Simulation summary

1. Cd5ZnS5Te in Cm, #8, neutral hydrogen interstitial (H_i), 36 atoms per supercell: BEEF-vdW calculated widest band gap in the vicinity of the Fermi level 0.437 eV, calculated gap between the highest occupied and lowest unoccupied levels 0.000 eV